Formula & Symmetry & Case & Theory & Result \\
\hline
Hf$_2$ZrSe$_6$ & C2/m & 2D slab, thickness of 3 layers & PBE0@PBE & computed direct gap E$_g$,dir 1.974 eV \\
TiSnSe$_4$ & P3m1 & bismuth-on-tin substitution (BiSn), site fraction 1/4 & PBE+D3(BJ) & ΔE$_{sub}$ 1.03 eV \\